Calculated properties

Within r2SCAN, hexagonal FeInO3 (space group P6_3/mmc) is found to have a formation energy of -1.76 eV/atom. Sc5MgSi (space group C2/c) was studied in r2SCAN (remark: the magnetic order is undecided), where its largest atom-resolved magnetic moment equals 0.30 Bohr magnetons, its μ_0M equals 0.00 T, its absolute DOS spin polarization at E_F equals 0.00 % and its magnetic energy difference ΔE = E_other − E_FM (lowest-energy other order) equals -3 meV per magnetic atom. Within r²SCAN+rVV10, SiO (space group Pmna) is found to have a calculated VBM–CBM gap of 1.56 eV. Sr2Ca3O5 (space group P4/nmm) was studied in r2SCAN, where its calculated smallest direct gap equals 3.67 eV. AuTaO4 (space group P21/c) was studied in r²SCAN+rVV10, where its crystal density equals 10.57 g cm⁻³, its energy relative to the most stable decomposition products equals 84 meV per atom and its E_coh equals 5.74 eV/atom. KSr7Ta2V6O24 (space group R-3m) was studied in PBEsol, where its formation energy equals -2.86 eV/atom. Ba2ZnBi2 (space group Pmmn) (no spin) was studied in r2SCAN, where its formation energy equals -0.92 eV/atom. BaY3InSi2 (space group Pmmn) was studied in PET-OMat, harmonic, on a structure that the potential relaxed and DFT didn't, where its frequency of the softest zone-centre optic mode with a machine-learning interatomic potential (negative when imaginary) equals 24 cm⁻¹, its highest Γ-point phonon frequency without LO-TO splitting (machine-learning potential) equals 328 cm⁻¹, its MLIP-predicted frequency of the softest cell-doubling mode (negative for an unstable mode) equals -38 cm⁻¹, its MLIP minimum phonon frequency ω_min (negative if imaginary, otherwise 0) equals -38 cm⁻¹ and its maximum phonon frequency (machine-learning potential) equals 331 cm⁻¹. Cs4Fe2Mo2O11 (space group P2_1/m) was studied in HSE06, where its calculated VBM–CBM gap equals 4.19 eV. Within HSE06, AlSiSe3 (space group P-31m) is found to have a calculated VBM–CBM gap of 2.52 eV. Within r2SCAN, the (001) surface of Nd2ZrVO6 (space group P21/c) (remark: may be polar) is found to have a specific surface energy of 1.55 J/m2. NiIn2GeO6 (space group C2221) was studied in r²SCAN+U, where its net magnetic moment μ equals 0.00 μB per atom. Within r2SCAN, Ta5Re2Os8Al5 (space group I4/mmm) is found to have a K_0 of 286 GPa. In2WN2 (space group P-6) was studied in r2SCAN, where its formation energy equals -0.24 eV/atom. Within HSE06, MgAl2SbAsSe4 (space group R-3m) is found to have a calculated smallest direct gap of 0.78 eV. Ti2NbAl (space group Fm-3m) was studied in r2SCAN (remark: the magnetic order is undecided), where its net magnetic moment μ equals 0.00 μB per atom. NiFeHfO5 (space group Pbca) was studied in r²SCAN+U, where its calculated VBM–CBM gap equals 0.84 eV. TaPtTe3 (space group P21/m) was studied in r²SCAN+rVV10, where its formation energy equals -0.31 eV/atom. Within r2SCAN, Mg3ScAlN4 (space group P2/m) is found to have a volume of 11.7 Å3/atom. AgHgF2 (space group I4/mmm) was studied in r2SCAN, where its formation energy equals -1.22 eV/atom. Within r²SCAN+rVV10, the (301) face of Bi2Sb2TeSe5 (space group P2_1/m) is found to have a specific surface energy of 0.30 J/m2. V2Cr3Si (space group P2/m) was studied in r2SCAN, where its largest atom-resolved magnetic moment equals 1.62 Bohr magnetons, its μ_0M equals 0.05 T, its absolute DOS spin polarization at E_F equals 5 % and its magnetic energy difference ΔE = E_other − E_FM (lowest-energy other order) equals -14 meV per magnetic atom. Within r2SCAN, FeGeAs (space group Pmn2_1) is found to have a crystal density of 7.03 g cm⁻³, an energy relative to the most stable decomposition products of 136 meV per atom, an E_coh of 3.75 eV/atom and a density of states at the Fermi level of 0.15 per eV per atom. Within r2SCAN, YAuRu2O6 (space group Cm) is found to have a net magnetic moment μ of 0.09 μB per atom.